Calculated properties

H-terminated Si(111) (apart from the reaction site), band of the bend of SiH bonded to three Si (2 modes per cell) at the reacting site after the step GeH4(g) → GeH3* + H* (at two neighbouring top atoms (bare Si and bare Si)), lateral cell size 1.2 nm² | r2SCAN+rVV10 (remark: the product may have lower forms) | harmonic band position averaged over modes with intensities as weights: 629 1/cm | harmonic vibrational frequency upon H-to-D isotopic substitution: 469 1/cm
amorphous SiO2 slab bearing 4.1 OH per square nanometer of surface, band of the O-H stretch of hydrogen-bonded OH bonded to Si (the higher in wavenumber of 2 such; one mode per cell) at the reacting site after the step O-H* + SiH3(NiPr2) → O-SiH3* + HNiPr2, lateral cell size 1.5 nm² | r2SCAN+rVV10 (remark: such values missed their lab check in r2SCAN+rVV10; one small patch, and a learned potential made the glass; the product may have lower forms) | harmonic frequency ω: 3599 1/cm | harmonic vibrational frequency upon H-to-D isotopic substitution: 2621 1/cm